Simulation summary

According to HSE06, corrected for spin-orbit coupling, L12-ordered Fe₃Pt has a formation energy of -0.27 eV per atom.